## isolated Li⁰–Zn⁰ atom pair, b = 0 trajectory on the lowest electronic state found, as a function of relative translational energy
scalar-relativistic ωB97M-V results
remark: not checked against measurements
distance of closest approach (at 1 eV): 1.938 Å
distance of closest approach (at 3 eV): 1.586 Å
distance of closest approach (at 10 eV): 1.190 Å
distance of closest approach (at 30 eV): 0.889 Å
distance of closest approach (at 100 eV): 0.637 Å
distance of closest approach (at 300 eV): 0.433 Å

## clean Mo(110) vs. a-Si3N4, σ(NH2) = 4.3 nm⁻², σ(NH) = 4.3 nm⁻², initial uptake of MoCl5 after the inhibitor benzotriazole (100 Pa; a full layer wherever it stays), P_prec = 10 Pa
transition-state theory on r2SCAN+rVV10 (no better than guessing on published processes) results
remark: this method missed its lab check on sticking probabilities; first steps on ideal surfaces, not a film's selectivity; one patch of a glass that a learned potential made; the limits are for a further step that takes 1 s or no time; the slab has a lower form; this approach missed its lab check on selectivity; uptake on Mo(110) may be too high; uptake on Si3N4 is rough
lower limit of log10 of the uptake rate on Mo(110) over that on Si3N4 (250 °C): 11.9
lower limit of log10 of the uptake rate on Mo(110) over that on Si3N4 (400 °C): 10.5
lower limit of log10 of the uptake rate on Mo(110) over that on Si3N4 (550 °C): 9.7
upper limit of log10 of the uptake rate on Mo(110) over that on Si3N4 (250 °C): 24.8
upper limit of log10 of the uptake rate on Mo(110) over that on Si3N4 (400 °C): 20.6
upper limit of log10 of the uptake rate on Mo(110) over that on Si3N4 (550 °C): 17.9

## NH2/NH-terminated amorphous Si3N4 (4.3 NH2/nm², 4.3 NH/nm²), reaction [C11H19O2]* + MoCl5 → Cl* + [C11H19O2]MoCl4 at a full inhibitor layer of 2,2,6,6-tetramethyl-3,5-heptanedione (enol) (bound by Hthd + NH2* → C11H19O2* + NH3; 1.7 per nm²), less one molecule per cell,, in-plane cell area 1.16 nm²
rev-vdW-DF2//r2SCAN+rVV10 results
remark: not checked against measurements; a higher saddle may lie on the way; from a constrained structure, not a true saddle; its edge-sharing tetrahedra may be unusually reactive; one patch of a glass that a learned potential made; the reference layer relaxed to a lower form; the slab has a lower form
transition-state energy (relative to the separated reactants): 2.43 eV

## hydroxylated (111)-oriented slab of bixbyite In2O3 with 3.4 bridged OH groups per nm², Mo atom (in ClMoO2; bonded to 2 O and Cl, and to O of the surface) of the adsorbed product of the step O-H* + MoO2Cl2 → O-MoO2Cl* + HCl, surface coverage 0.56 nm⁻²
r2SCAN ΔSCF on r2SCAN+rVV10 geometries results
remark: its lab check passed, but had no case like this; its calibration, in a metal, may not carry over; the product may have lower forms; less sure, as electrons probably drifted into a level that the hole pulls down; functionals disagree widely; less sure for a transition metal in a compound
core-level Mo 3d5/2 binding energy (from the vacuum level of the adsorbate-free surface, calibrated to one measured line): 236.96 eV

## gaseous CF3CHO, name: trifluoroacetaldehyde
PBE0-D3(BJ)//ωB97X-D3(BJ) results
vertical ionization energy: 11.38 eV
adiabatic ionization energy: 10.89 eV

## TiSi2 in Fddd, suspended (111)-oriented film, 1.24 nm in thickness,, 20-atomic-layer slab, Si termination on both sides, each truncated 0.28 Å above the underlying Si layer, axes chosen so that a < b < c
r2SCAN results
remark: this method missed its lab check on elements' work functions; partly reconstructed from the ideal cut
work function: 5.02 eV

## amorphous InGaZnO4, O atom (neighbours Zn at 2.00 Å (which has 4 O), In at 2.15 Å (6 O), In at 2.16 Å (6 O), In at 2.20 Å (6 O)), pristine structure from quench run 2
r2SCAN results
remark: not checked against measurements; a learned potential made the glass
initial-state O 1s binding-energy shift (relative to its element's mean in the defect-free film): -0.29 eV

## hydroxylated α-Al2O3(0001) slab carrying 15.3 bridging OH groups per square nanometer of surface, I atom (bonded to Zr; accepting 2 H bonds from O; one of 4 alike) of intact adsorbed ZrI4, surface coverage 0.73 nm⁻²
r2SCAN+rVV10 results
bond length I-Zr: 2.91 Å
shortest hydrogen-bond length from H to its acceptor (accepted from O): 2.65 Å
height above the adsorbate-free surface's top heavy atom: 3.0 Å